DFT results

Task: estimate the DD-r2SCAN + one-dimensional multiphonon theory with HSE06 coupling result for an interstitial O atom (O_i) in wurtzite AlN (P63mc) (total magnetization (μB): 1 for q = +1, 0 for q = 0) (remark: the same atoms are lower as another defect; such values missed their lab check badly, and real capture can be far faster).
Answer: direct multiphonon hole capture cross-section at 300 K, charge state 0 1.5e-15 cm²